Simulation summary

* an N dangling bond (backed by two Si) near the interface of SiO2 on Si3N4 (model 2), 1.6 Å into the amorphous Si3N4 from interface 2: TASK (remark: one site in one model; one charge is only metastable; the same calculation in HSE06 missed its lab check) transition level above valence band of amorphous Si3N4 (+1/0) -1.37 eV